First-principles data

* Ca4S3F2 in R-3m, Na on Ca's site: r2SCAN, against HSE06's band edges donor ionization energy ΔED from the conduction band edge 3.93 eV, dopant acceptor ionisation energy (Ea − Ev) 0.58 eV, distance of the deepest charge transition level from the closer band edge 0.58 eV
* Y3Si5-contacted silicon at a doping level of 3×10²⁰/cm³: VASP (PBE) Schottky barrier height for electrons 0.0514 eV, energy depth of EF within the slab's own electronic bands 0.00 eV, log₁₀ ρc,n -9.36 Ω cm²
* lithium silver oxide (Li5AgO3) in C2/m: DD-r2SCANH with spin-orbit coupling calculated band gap 4.7 eV
* Cd(IO3)2 in C2/c, gap: HSE06, wavelength: 589, thickness: 500: r2SCAN+rVV10 with independent particles and HSE06's gap, where absorption reaches 1 per μm (remark: by direct transitions alone, 0.46 eV above the indirect gap) photon energy at α = 1 × 10⁴ cm⁻¹ 4.37 eV
* cesium sodium bismuth bromide (Cs2NaBiBr6) in Fm-3m: r²SCAN mass density 4.31 g/cm3, energy above the lowest-energy combination of other phases -3 meV per atom, cohesive energy Ec 2.84 eV per atom
* Ca2SmRh2 intermetallic in C2/m: GGA-PBEsol mass density 6.01 g/cm3, density of states at the Fermi level 0.45 per eV per atom
* magnesium nickel silicide (MgNiSi) in P4/nmm, (001) surface plane: learned potential, on a structure that it relaxed and DFT didn't H adsorption energy from a machine-learned potential (geometry optimized with that potential, not DFT) -0.31 eV, adsorption energy of CH3 predicted by a machine-learned interatomic potential on its own optimized structure, with no DFT optimization 0.47 eV, H adsorption energy minus CH3 adsorption energy from a machine-learned potential (geometry optimised with that potential, not DFT) -0.78 eV
* ScRuGa3 intermetallic in Pm-3m: r²SCAN formation energy per atom -0.6 eV per atom
* tetragonal cesium azide: r2SCAN+rVV10 formation energy per atom -0.3 eV per atom; vs observed: formation enthalpy -9.92 kJ/mol
* 10^20 cm⁻³ Ga-doped Ge after growth at 900 °C in 10^0 bar of hydrogen followed by an anneal at 725 °C: VASP (PBEsol with hybrid band edges) (remark: in holes, at the solubility limit) doping limit in cm⁻³ (log10) 20.67
* GeIrS (100) surface in Pca21: r2SCAN+rVV10 ionization potential 4.8 eV
* Zr2Ir3Ga intermetallic in R-3m: a learned potential, on a structure that the potential relaxed and DFT didn't MLIP-relaxed volume (no DFT relaxation) 16.40 Å³ per atom, E_f (MLIP energy and geometry, not DFT-relaxed) -0.805 eV per atom, energy relative to competing phases from a machine-learning potential, on a geometry optimized with the potential but not with DFT 63 meV per atom
* potassium sodium zinc oxide (KNaZnO2) in C2/c: r²SCAN magnetization M 0.0 μ_B/atom
* ThAl4 in Imma, compare: mixture: BEEF-vdW against the same mixture BEEF-vdW energy relative to the mixture of competing phases 23 meV per atom
* sodium hexachlorostannate(IV) in P-31m: r2SCAN+rVV10 formation energy per atom -1.6 eV per atom
* dimerized H2P–Si(O)–Si–F surface strained by +0.5%: GGA-PBE E_strain + E_steric 1.11 eV per dimer, ionization energy (IE) 5.18 eV
* AgCaFS in Ibam: r²SCAN volume 17 Å³ per atom
* V2Au6AlC in P2/m: r²SCAN formation energy per atom -0.3 eV per atom
* cubic zinc peroxide (100) surface: r2SCAN+rVV10 ionization potential 5.4 eV
* terbium copper arsenide (TbCuAs2) in P4/nmm: r²SCAN mass density 8.26 g/cm3, energy above the lowest-energy combination of other phases -37 meV per atom, density of states at the Fermi level 0.19 per eV per atom
* MgPt2Sb in Fm-3m: r²SCAN magnetization M 0.0 μ_B/atom
* Ti2Os intermetallic in I4/mmm: GGA-PBE calculated band gap 0.0 eV
* Th2NiCu intermetallic in Fm-3m: r²SCAN formation energy per atom -0.1 eV per atom
* B2GeO6Pb in R-3: r²SCAN mass density 5.98 g/cm3, energy above the lowest-energy combination of other phases 26 meV per atom, cohesive energy Ec 5.73 eV per atom